First-principles data

BEEF-vdW run on YLuPdZnO₆ in R3 finished: electron effective mass = 2.32 m0
DFT-PBEsol run on Sc₂HfZrTi₄Sb₄ in Amm2 finished: bulk modulus B_0 = 114 GPa
r²SCAN+D3(BJ)-ATM run on CsK₂TlF₄ in Cm finished: direction-averaged hole mass m_h (harmonic mean) = 0.846 m0, highest Gamma-point phonon wavenumber of the calculated cell = 243.2 1/cm, Cs₃TlF₄–K₃TlF₄ mixing energy (R3m endmembers as reference) = 40.54 meV atom⁻¹
HSEsol run on HfPt₂Ga in P6₃/mmc, using the TiPt₂Ga cell parameters finished: calculated energy gap = 0.0 eV
MACE-MPA-0 (machine-learned potential) run on CaAgInSe3 in Cm finished: lowest Γ-point phonon frequency excluding acoustic modes (imaginary reported as negative) = 23.19 1/cm
r²SCAN+rVV10 run on MgZrRu4 in F-43m finished: E_form = -0.1 eV/atom
hybrid DFT (HSE06) run on TaTi₂N₃ in Amm2 finished: density of states N(E) averaged over approximately E_F ± 0.2 eV = 0.469 states/eV per atom
rVV10 run on Zr2VSe3Te3 in P3m1 finished: single-crystal elastic constant C13 = 15.76 GPa, single-crystal elastic constant C33 = 41.76 GPa, single-crystal elastic constant C44 = 13.51 GPa, largest local spin magnetic moment μ_spin = 1.396 μB, ν_H = 0.264
r²SCAN+D3(BJ) run on TiAs₂S₆ in R3 (remark: without LO-TO splitting) finished: maximum zone-center phonon frequency (no LO-TO splitting) = 413 1/cm
DFT (r2SCAN) run on Pb2Zn3S3Te2 in R3m finished: E_form = -0.6 eV/atom
DFT (LDA) run on dipotassium oxide in P4₂/mnm finished: calculated energy gap = 0.6 eV
DFT-PBEsol run on KRb₄CuO₂Se in P4/mmm finished: E_form = -1.1 eV/atom
DFT (r2SCAN) run on Al3Ni2 in Immm finished: length of lattice vector a = 2.800 Å, b-axis lattice constant = 3.633 Å, unit-cell parameter c = 12.79 Å, D_calc = 5.065 g/cm³, average nearest-neighbor distance = 2.417 Å, minimum first-shell coordination distance d_min of Al = 2.412 Å; vs experiment: Al3Ni2 (hexagonal, P-3m1): density 4.76 g/cm³
PET-MAD-S 1.6 (machine-learned potential) run on ZrSn₃S₈ in R3̄m finished: single-crystal elastic constant C44 = 23.91 GPa, ν_H = 0.245, isotropic aggregate V_P = 4.433 km/s, polycrystalline shear wave velocity = 2.576 km/s, θ_D from the mean sound velocity = 295.6 K
DFT (r2SCAN) run on Nb3WO8 in Pm-3m, +2.4% uniaxial strain along [111], other dimensions held finished: lowest Γ-point phonon frequency excluding acoustic modes (imaginary reported as negative) = -177.8 1/cm
hybrid DFT (HSE06) run on sodium tetraiodoaluminate in I4̄ finished: E_form = -1.1 eV/atom